DFT results

Crystal	Symmetry	Case	Method	Result
trigonal Cu2Al3	#164	tin on the aluminum site (11-fold site), 11.1% Sn substitution	r2SCAN+D3(BJ)	average DOS within approximately ±0.4 eV of the Fermi level 0.296 states/eV per atom
CuIn5Se8	F-43m	neutral In vacancy (4-fold site), 28-atom cell	DFT (PBEsol)	average DOS within approximately ±0.4 eV of the Fermi level 0.563 states/eV per atom
orthorhombic Ta2WMoS8	#25	-	r2SCAN+D3(BJ)	average DOS within approximately ±0.4 eV of the Fermi level 0.373 states/eV per atom
tetragonal TiNbC2	#123	-	rVV10	average DOS within approximately ±0.4 eV of the Fermi level 0.311 states/eV per atom
Ni	-	substitutional palladium, 1-in-27 replacement	DFT (PBEsol)	average DOS within approximately ±0.4 eV of the Fermi level 1.468 states/eV per atom; spin polarization P close to the Fermi level -70.51 %; net spin magnetic moment per cell 17.74 Bohr magnetons; highest spin magnetic moment among all atomic sites 0.719 Bohr magnetons
cubic Si4Ge3C	#215	phosphorus on the silicon site, 1-in-16 replacement	DFT-LDA	average DOS within approximately ±0.4 eV of the Fermi level 0.149 states/eV per atom
L1₁-ordered PtCu	-	silver on the copper site, 25% Ag substitution	DFT (PBEsol)	average DOS within approximately ±0.4 eV of the Fermi level 0.485 states/eV per atom
MoRuN2	P63/mmc	neutral Mo vacancy, 32-atom cell	rSCAN	average DOS within approximately ±0.4 eV of the Fermi level 0.676 states/eV per atom
α-Ta2C	-	neutral carbon vacancy, periodic cell with 27 atoms	DFT (PBEsol)	average DOS within approximately ±0.4 eV of the Fermi level 0.412 states/eV per atom
rhombohedral ScNbC2	#166	-	DFT-LDA	average DOS within approximately ±0.4 eV of the Fermi level 0.176 states/eV per atom
orthorhombic V5B2Si	#69	niobium on the vanadium site (3-fold site), 1-in-20 replacement	r2SCAN+SOC	average DOS within approximately ±0.4 eV of the Fermi level 0.402 states/eV per atom
rhombohedral ScTaC2	#166	neutral interstitial oxygen, periodic cell with 28 atoms	DFT (PBEsol)	average DOS within approximately ±0.4 eV of the Fermi level 0.191 states/eV per atom
sudovikovite (PtSe2)	-	neutral selenium vacancy, 27-atom supercell at +1.6% (0001) epitaxial strain	PBE+D3(BJ)	average DOS within approximately ±0.4 eV of the Fermi level 0.363 states/eV per atom
trigonal Ta3VZr4C4N4	#156	bismuth on the tantalum site, 1-in-6 replacement	DFT (PBEsol)	average DOS within approximately ±0.4 eV of the Fermi level 0.532 states/eV per atom
hexagonal Mo3SnS8	#187	-	vdW-DF	average DOS within approximately ±0.4 eV of the Fermi level 0.085 states/eV per atom
tetragonal Ca2ZrRuO6	#87	-	DFT (PBEsol)	average DOS within approximately ±0.4 eV of the Fermi level 0.296 states/eV per atom; spin polarization P close to the Fermi level -65.81 %; highest spin magnetic moment among all atomic sites 1.050 Bohr magnetons
monoclinic Si4C3Sn	#8	-	r2SCAN meta-GGA	average DOS within approximately ±0.4 eV of the Fermi level 0.137 states/eV per atom
orthorhombic NbWS3Se	#25	-	DFT-LDA	average DOS within approximately ±0.4 eV of the Fermi level 0.419 states/eV per atom
hexagonal CaNi4PbSi2	#187	neutral silicon-on-lead antisite defect, periodic cell with 32 atoms	DFT (PBE)	average DOS within approximately ±0.4 eV of the Fermi level 0.597 states/eV per atom
orthorhombic LaAu	#63	zirconium on the lanthanum site, 1-in-12 replacement	r2SCAN meta-GGA	average DOS within approximately ±0.4 eV of the Fermi level 0.756 states/eV per atom
ZrMo3Te8	Pm	In substituting for Mo (site 2 of 3), 1 in 6	r2SCAN meta-GGA	average DOS within approximately ±0.4 eV of the Fermi level 0.570 states/eV per atom
rock salt HfC	-	boron on the carbon site, 1-in-16 replacement	DFT (PBE)	average DOS within approximately ±0.4 eV of the Fermi level 0.167 states/eV per atom
trigonal BaCd2Sb2	#164	-	DFT (PBE)	average DOS within approximately ±0.4 eV of the Fermi level 0.048 states/eV per atom
trigonal HfZrNbS6	#156	-	DFT (PBEsol)	average DOS within approximately ±0.4 eV of the Fermi level 0.271 states/eV per atom